Computed values

TaTiMg (P4/nmm, no. 129) by DFT-PBEsol → volume 18.9 Å³ per atom
CuNi2PdSc4 (R-3m, no. 166) by GAM → volume 17.5 Å³ per atom